CO2 [P42/mnm], started as P42/mnm / HSE06+D3 / crystallographic density Dx: 1.613 g/cm^3 / average distance from each atom to its closest neighbor: 1.162 Å / length of lattice vector a: 4.341 Å / cell parameter along the c axis: 4.807 Å / minimum distance from C to any other atom: 1.162 Å; vs experiment: CO2 (solid, Pa-3): density 1.53 g/cm³ (solid)
C6H4FNO [P21] / HSE06+D3(BJ) / calculated smallest valence-to-conduction band gap at the same k-point: 1.921 eV
SbSc3Se6 [P21/m] / r2SCAN+D3(BJ) / heat of formation: -1.51 eV per atom
delafossite CuGaO2 [R-3m] / SOGGA11 (remark: doubtful) / directional harmonic mean hole mass ⟨1/mh*⟩⁻¹: 0.995 m_e